Calculated properties

We ran rev-vdW-DF2 on an ordered monolayer of the alcohol C18H38O (R-OH → RO* + H*, R = octadecyl, H* on a surface anion) on bare rutile GeO2(110) (remark: this kind of calculation missed its lab check; sensitive to the slab's thickness; at one density or more, protons moved, so the layer isn't quite the equation's product) and found that its SAM packing density with the lowest energy per adsorbate (2.8 vs 3.74 vs 4.2) is 2.80 molecules/nm².
We ran r²SCAN+rVV10 on the reaction Si-O + H2S → Si-SH + H-O of one molecule with one Si-O bond in amorphous-phase HfSiO4 (final state for a typical Si–O bond (1.65 Å), Si coordinated by 4 O, leaving O coordinated by 1 Si and 2 Hf, angles to the bond 95° and 127°) (remark: a learned potential made the glass; other bonds change too; the molecule splits at another bond first) and found that its distance between the attacked Si and the leaving O is 3.07 Å, its d(Si–S) between the attacked atom and the S from the molecule is 2.18 Å, its distance between the attacking molecule's sulfur and the transferring hydrogen is 2.10 Å and its distance d(O–H) between the leaving and transferred atoms is 0.98 Å.
When bromine trapped by the silicon vacancy in NiSi in Pnma, #62 (Br with 6 Ni and 2 Si neighbors, incl. vacancy formation, μ_Br from HBr with H2 released, μ_Si from pure Si) is calculated with r²SCAN+rVV10 on rescaled r²SCAN geometries (remark: not checked against measurements), the solution energy E_sol excluding zero-point energy is 3.59 eV and the energy of solution corrected for zero-point vibrations using r2SCAN frequencies is 3.59 eV.
When an In-vacancy defect near the interface of pseudomorphically strained In0.5Ga0.5As on InP(001) (depth 8.1 Å in In0.5Ga0.5As from interface 1, 4 As nearest neighbours) is calculated with r²SCAN (remark: one site in one model; the defect moves or rebonds away from this site; not converged with the cell's size; the same calculation in HSE06 missed its lab check), the effective Hubbard correlation energy U of the defect at charge +2 is -0.40 eV, the effective Hubbard correlation energy U of the defect at charge +1 is 0.90 eV and the effective Hubbard correlation energy U of the defect at charge 0 is -0.56 eV.
When an O atom (bonded to 4 Zn; 2.76 Å from the defect) at an O vacancy holding one H (charge -1; as H on metal; the missing O was bonded to 2 In and 2 Zn; nearest metals Zn at 1.8 Å, Zn at 2.0 Å, In at 2.3 Å, In at 2.7 Å and Zn at 3.4 Å) in amorphous ternary oxide containing indium and zinc in a mole ratio of 1 to 5 is calculated with HSE06 on r²SCAN geometries (remark: such values missed their lab check; a learned potential made the glass; it may ionize in a larger cell; metals trap two of the electrons, and in HSE06 such forms are almost never as stable as charge +1), the electric quadrupole coupling constant C_Q of the O-17 nucleus is 3.04 MHz.
We ran r²SCAN+rVV10//rev-vdW-DF2 on RhCl(PF3)2 adsorbed on the Rh(211) surface precovered with 11.2 × 10^14 B atoms/cm² (in-plane cell area 1.78 nm²) (remark: the same calculation in rev-vdW-DF2 missed its lab check on clean surfaces; the surface itself rearranges; a bond is so stretched that an adsorbate may be little more than its pieces; it may split as it lands; the slab's lower magnetic state isn't used) and found that its binding energy to the surface (negative if bound) is -4.59 eV.
We ran rev-vdW-DF2 on the dissociation of adsorbed Si2H6 into adsorbed SiH3SiH2 and adsorbed H on the Si-terminated (011) surface of IrSi (b < a < c setting) precovered with 8.9 Cl per nm² (in-plane cell area 1.57 nm²) (remark: this method missed its lab check on clean surfaces' barriers) and found that its barrier height from the adsorbed reactant to the transition state is 0.64 eV, its reverse Ea relative to isolated adsorbed products is 2.23 eV and its transition-state level on the energy profile, with the gas-phase reactant as zero is 0.33 eV.
When antisite Ga on the P sublattice in zinc-blende GaP (total spin moment of 2 μB in the 0 charge state and 1 μB in the -1 charge state) is calculated with DD-r²SCAN (remark: the spin is unsure; the carrier changes its orbital on the way; such barriers missed their lab check, and real ones can be far lower), the electron capture barrier from Marcus theory (initial charge state 0) is 1.44 eV and the Marcus barrier for valence-band hole capture by the -1 charge state is 0.35 eV.
We ran PBEsol on the band of the up-and-down vibration of H bonded to three Ir (mixed with the in-plane vibration of H bonded to three Ir; 2 modes per cell) at the reacting site after the step SiH3* → SiH2* + H* (earlier: SiH4 dissociates at its bond to H) on bare Ir(111) (1.0 nm² cell) (remark: not checked against measurements; one H had left the Si atom beforehand, which the equation doesn't show; the product may have lower forms) and found that its IR intensity per cell with the field normal to the surface is 1.1 km/mol.
We ran PBEsol on r²SCAN geometries on an extra Li atom in amorphous HfO2 (Fermi level at mid-gap) (remark: not checked against measurements; a learned potential made the glass) and found that its thermodynamically stable charge state is 1 e.
When interstitial O in wurtzite AlN in P63mc (net spin 1 μB at charge -1 and 0 μB at charge -2, in a metastable form at charge -2) is calculated with HISS (remark: one charge is never the lowest (negative U); such values missed their lab check), the E_rel (q = -1, from the q = -2 geometry) is 1.72 eV and the E_rel (q = -2, from the q = -1 geometry) is 1.95 eV.
We ran ωB97M(2) with measured sublimation enthalpies on the reaction Ru(cod)(CO)3(g) + 9/16 chd(g) → Ru(s) + 0.9062 cod(g) + 15/16 C6H6(g) + 3/2 CO2(g) (chd: 1,3-cyclohexadiene, cod: 1,5-cyclooctadiene) (remark: the same calculation in ωB97M-V missed its lab check) and found that its reaction enthalpy at 298 K is -0.65 eV.
When an O atom (bonded to 2 In and 1 Ga; 3.01 Å from the defect) at an O vacancy (charge 0; the missing O was bonded to 4 In; nearest metals In at 1.8 Å, In at 1.9 Å, In at 2.3 Å, In at 2.8 Å and Zn at 3.8 Å) in amorphous In-Ga-Zn-O (In:Ga:Zn = 3:1:1) is calculated with HSE06 on r²SCAN geometries (remark: such values missed their lab check; a learned potential made the glass; the structure isn't a minimum in HSE06; includes a lasting rearrangement of the glass), the electric quadrupole coupling constant C_Q of the O-17 nucleus is 5.46 MHz.
We ran LDA on r²SCAN+rVV10 geometries on a free-standing (0001)-cut membrane of corundum-structured Al2O3 (R-3c) comprising 7 cationic layers (Miller indices w.r.t. a = 4.8, b = 4.8, c = 13.0 Å, 2 by 2 supercell, clean, 1 V_O and 2 Ca_Al per 78 Å², dopants in the middle of the film) (remark: not checked against measurements; includes a lasting rearrangement of the host) and found that its solution energy (taking up rock-salt CaO and giving off corundum) is 2.123 eV per Ca and its magnitude of the doping-induced change in the vacuum-level step is 0.39 eV.
When one Sc atom on free-standing monolayer 1T-HfSe2 with one Se vacancy in the upper face is calculated with r²SCAN+rVV10 (remark: this method missed its lab check; may not be converged), the transition-state energy for penetration relative to the free atom is -1.82 eV, the energy relative to bulk Sc at the transition state for passing through is 2.37 eV and the transition-state energy of through-layer migration, adatom on the pristine layer as reference is 2.12 eV.
We ran TASK on r²SCAN+rVV10 geometries on N-substituted γ-InSe (R3m, 6.25% N on the Se site, 1.1×10²¹ cm⁻³) (bulk layered crystal, ordered array of neutral dopants, site bonded to 3 In in the upper half of its layer (along z), undoped r2SCAN+rVV10 lattice, site symmetry 3m, no SOC) (remark: not checked against measurements; another form is close in energy, and other methods may prefer it; its carriers are neither clearly free nor bound) and found that its change in energy on doping of the lowest component of the split majority-spin conduction band edge is -0.219 eV, its share of spectral weight held by the lowest level resulting from the splitting of the majority-spin CBM is 83 %, its shift ΔE of the second-lowest CBM-derived majority-spin level upon doping is 0.504 eV and its majority-spin weight of the second-lowest level split from the CBM is 11 %.